DFT results

Within DFT (r2SCAN), F-43m BAs with [Ge_B] = 2.3×10²¹ cm⁻³ (6.25% of B sites) (regularly spaced neutral dopants, constrained to the pristine r2SCAN cell, no SO coupling) (remark: not checked against measurements) is found to have a change in VBM energy due to doping, with the host atom cores as reference of -0.061 eV, a spectral weight retained by the valence band edge of 98 %, a projection of the VBM state onto Ge of 4.1 %, a dopant-induced CB edge shift (host-core reference) of -0.209 eV, an unfolded spectral weight of the conduction band minimum of 95 % and a proportion of the CBM wavefunction residing on Ge of 9.0 %.

Within r2SCAN with HSE06 band edges + a polaron self-interaction correction, the point defect Zr_Ga in ordered Ga0.25Al0.75P (P-43m) (atomically ordered alloy) (remark: this method missed its lab check on levels) is found to have a zero-phonon line energy E_ZPL for capture of a hole by the defect with charge 0 of 1.63 eV, a Franck–Condon shift for hole capture at charge 0 of 0.12 eV and a photoluminescence linewidth at 300 K for recombination of a valence-band hole with the defect in charge state 0 of 0.18 eV.

The Al_Ge–P_Ge pair in α-quartz GeO2 (most stable configuration of each charge state) was studied in hybrid DFT (HSE06) (remark: not checked against measurements), where its relaxation volume ΔV_rel of the 0 charge state equals -5.1 Å³, its strain derivative of the formation energy in charge state 0 under tensile biaxial strain in the (001) plane equals 7 meV/%, its strain sensitivity of the defect formation energy under [100] uniaxial tensile stress, signed minimum over orientations (q = 0) equals -14 meV/% and its strain derivative of the defect formation energy for uniaxial stress along [100] (tensile strain positive), charge state 0, maximum over defect orientations equals 19 meV/%.

polar orthorhombic Hf0.5Zr0.5O2 (S.G. 29, Pca21), 1.56% O site vacancies, uncompensated (film orientation (111), biaxial strain 0%, one Hf16Zr16O63 SQS, switching path: uniform, via tetragonal) was studied in DFT (PBEsol) (remark: not checked against measurements), where its switching barrier Eb equals 58.8 meV per formula unit, its end-point energy difference of the switching path (final minus initial) at fixed dopant arrangement equals -0.3 meV per formula unit and its Ps along c (ΔP/2) equals 55.3 μC/cm2.

Within ωB97X-D3(BJ), the gas-phase adduct of In(CH3)Cl2 with HCl preceding protonolysis to InCl3 and CH4 (total electron spin 0) is found to have a molar entropy at 298 K and 1 bar referenced to the isolated reactants of -116.3 J/(mol K) and a q_Hirshfeld (first reactant fragment) of -0.15 e.

The reaction GeH3CH3(g) → GeH2CH3* + H* (dissociative adsorption) at facing atoms of two dimer rows (bare Si and bare Si) on clean Si(001)-2×1 (2.36 nm² cell) was studied in RPBE//r2SCAN+rVV10 (remark: not checked against measurements), where its pre-reaction adsorption energy, negative when bound equals 0.01 eV.

A Zn atom (bonded to 4 O; to 3 O without the defect; 2.45 Å from the defect) at interstitial H (charge -1; as a hydroxyl; nearest metals Zn at 2.3 Å, Zn at 2.4 Å, Zn at 2.5 Å, Ga at 2.5 Å and Zn at 2.7 Å) in a-GaZnO (Ga:Zn = 1:5) was studied in DFT (r2SCAN) (remark: such values missed their lab check; a learned potential made the glass; metals trap two of the electrons, and in HSE06 such forms are almost never as stable as charge +1; includes a lasting rearrangement of the glass), where its ⁶⁷Zn NQCC (C_Q) equals 40.1 MHz and its asymmetry ηQ of the quadrupole coupling tensor equals 0.59.

the formation of SiH3SiHSiH3* and H* from Si3H8* on the Ni/Si-terminated NiSi(111) slab with CO preadsorbed at a surface density of 8.6 nm⁻² (supercell area of 1.16 nm²) was studied in r2SCAN+rVV10//rev-vdW-DF2 (remark: not checked against measurements; the surface itself rearranges; the layer rearranges into a higher form than its reference, and a lower one may exist), where its ΔrE for separately adsorbed species equals 0.49 eV.

The N_O–Sc_Hf pair in ferroelectric orthorhombic HfO2 (charge +3, spin 1/2, on the O site with 3 Hf at a mean 2.10 Å, about C1 symmetry, nucleus: Sc with 6 O at 1.96 to 2.27 Å and 1 N at 2.29 Å, part of the defect, 2.29 Å from the atom with the most spin) was studied in hybrid DFT (HSE06) (remark: transition-metal guests' couplings missed their lab check; the electron may be partly the host's own), where its Fermi contact hyperfine coupling of ⁴⁵Sc equals -19.5 MHz and its anisotropic hyperfine constant b of ⁴⁵Sc (A∥ = a + 2b) equals 3.56 MHz.

The band of the antisymmetric N-H stretch of hydrogen-bonded NH2 bonded to Si (one mode per cell) at the reacting site after the step Ru(chd)(CO)3 → Ru(chd)(CO)2* + CO (chd = 1,3-cyclohexadiene) on β-Si3N4(0001) with NH2 and NH coverages of 6.0 and 6.0 nm⁻² (1.5 nm² surface cell) was studied in rev-vdW-DF2 (remark: the product may have lower forms), where its average length of the bonds undergoing the stretching vibration equals 1.017 Å.

the short-circuited HfN(111)/Pca2_1-HfO2(001)/HfN(111) heterostructure with each electrode terminated by its Hf plane (thickness 8 cation planes, NaCl-type HfN strained to the film, abrupt single-domain model, cubic fluorite as the polarization reference, plane index starting at the interface that P points away from) was studied in r2SCAN+rVV10 (remark: not checked against measurements; the electrode is strained by up to 5.8%), where its electronic density of states D(EF) in cation layer 7 equals 0.015 per eV per cation and its electronic density of states D(EF) in cation layer 8 equals 0.28 per eV per cation.

an interstitial H atom near the interface of Al2SiO5 with GaN(0001) (2.8 Å into amorphous Al2SiO5 from interface 2, N face (000-1) of GaN against Al2SiO5, bonded to 1 O at charge +1 and to 1 Al at charge -1) was studied in hybrid DFT (HSE06) (remark: one site in one model; one charge is only metastable; its depth differs with its charge; this method missed its lab check; includes rebonding), where its ΔQ (+1/0) equals 11.1 amu^½ Å.

Within PBEsol on r2SCAN geometries, migration of the Ni interstitial in TaB2 (P6/mmm) (remark: not checked against measurements; a lower path may be missing) is found to have a migration barrier within the (001) plane of 2.99 eV, an activation energy for migration in three dimensions of 3.06 eV, a formation energy of the highest transition state for Ni migration, referenced to bulk Ni of 7.30 eV and an Em for the direct interstitial mechanism, solute never residing on a host site of 0.27 eV.

the reaction TaCp(CO)2* → TaCp(CO)* + CO* on N-terminated ε-TaN(10-11) was studied in rev-vdW-DF2 (remark: this method missed its lab check; a pose with a barely broken bond is lower), where its transition-state energy relative to the adsorbed reactant equals 0.04 eV.

Within DFT (r2SCAN), an O atom (bonded to 1 Ga and 3 Zn; 2.93 Å from the defect) at an O vacancy holding two H (charge +2; as one H on metal and a hydroxyl; the missing O was bonded to 1 Ga and 3 Zn; nearest metals Zn at 1.7 Å, Zn at 2.0 Å, Zn at 2.9 Å, Ga at 3.0 Å and Zn at 3.1 Å) in a-GaZnO (Ga:Zn = 1:2) (remark: not checked against measurements; a learned potential made the glass; includes a lasting rearrangement of the glass; without the cell's charged background, about 0.2 eV higher per unit of positive charge; with the core hole its sign may differ) is found to have an O 1s binding energy shift without final-state effects, relative to the O average in the defect-free film of 0.10 eV and an initial-state ΔBE(O 1s) vs. the same atom without the defect of 0.09 eV.

A Ga atom (bonded to 4 O; 2.65 Å from the defect) at interstitial H (charge -1; as H on metal; nearest metals In at 1.7 Å, Ga at 2.6 Å, In at 2.8 Å, In at 3.0 Å and In at 3.4 Å) in a-InGaO (In:Ga = 2:1) was studied in DFT (r2SCAN) (remark: not checked against measurements; a learned potential made the glass; usually not the lowest form at this charge; includes a lasting rearrangement of the glass; without the cell's charged background, about 0.2 eV higher per unit of positive charge; with the core hole its sign may differ), where its Ga 1s binding energy shift without final-state effects, relative to the Ga average in the defect-free film equals 0.00 eV and its initial-state ΔBE(Ga 1s) vs. the same atom without the defect equals -0.06 eV.

Within hybrid DFT (HSE06), the point defect Pd_Zr in monoclinic ZrO2 (spin-polarized, total moment 1 μB at charge state -1 and 0 μB at charge state -2, not the lowest-energy structure but a metastable one at charge state -1) (remark: the host also self-traps holes; such energies were too low in their lab check) is found to have a photon energy of vertical emission on hole capture at charge -2, if radiative of 0.92 eV and a vertical optical ionization energy, hole to the valence band, initial charge state -1 of 3.27 eV.

The N_O–S_O pair in low quartz (SiO2) (charge 0, spin 1/2, about C1 symmetry, nucleus: Si with 2 O at 1.61 to 1.62 Å, 1 N at 1.68 Å and 1 S at 2.09 Å, 1.68 Å from the atom with the most spin) was studied in DD-PBE0 on HSE06 geometries, where its integrated spin magnetization in the atom's Voronoi volume equals -0.003 electrons.

K diffusion via vacancies in Ti5Si3 (P63/mcm) (substituting for Ti, as a complex with a vacant Ti site) was studied in optB86b-vdW on r2SCAN geometries (remark: the same calculation in r2SCAN missed its lab check), where its activation energy of diffusion at a fixed vacancy concentration equals 2.34 eV.

Within r2SCAN on HSE06 geometries, Ir on Si's site in 4H-SiC (P63mc) (4H polytype, charge 0, spin 1/2, on the hexagonal site of Si, about Cs symmetry, nucleus: C with 4 Si at 1.87 to 1.88 Å, 4.79 Å from the atom with the most spin) is found to have an integrated spin magnetization in the atom's Voronoi volume of 0.014 electrons.

a 2-atom Nb cluster on bare InP(110) (lowest form found, including any reaction with the surface) was studied in rev-vdW-DF2 (remark: the same calculation in r2SCAN+rVV10 missed its lab check; an atom lies within the surface; the lowest form lies wholly beneath the top layer; it reacts with the surface, and a lower structure may well be missing), where its formation energy per metal atom (reference: bulk metal) equals 0.68 eV.

The point defect Sn_Hf in HfB2 (P6/mmm) was studied in DFT (r2SCAN) (remark: not checked against measurements; may not be converged with the cell's size), where its Sn impurity formation energy, referenced to bulk Sn and bulk Hf equals 7.28 eV.

orthorhombic antipolar HfO2 (space group No. 61, Pbca) containing scandium on 6.25% of its cation sites and charge-balancing oxygen vacancies on 1.56% of its O sites (epitaxially strained to the (111) plane of the polar phase at -1% biaxial strain, in its own lowest-energy orientation, single Hf30Sc2O63 SQS) was studied in DFT (LDA) (remark: not checked against measurements), where its pseudocubic lattice parameter, shortest axis equals 4.940 Å, its intermediate pseudo-cubic cell parameter equals 4.992 Å and its longest pseudocubic lattice parameter equals 5.160 Å.

Within optB86b-vdW, monolayer PtSSe on monolayer ZrS2, Se-Pt-S from the bottom, in AbC BcA stacking (stacking sequence read from the bottom up, capital letters denote anions, lattice-matched by strain) (remark: not checked against measurements) is found to have an electrostatic potential jump from the vacuum below to the vacuum above of -609.7 mV, an ω_shear (rigid layers) of 13.6 1/cm and an ω_LBM (rigid layers) of 33.1 1/cm.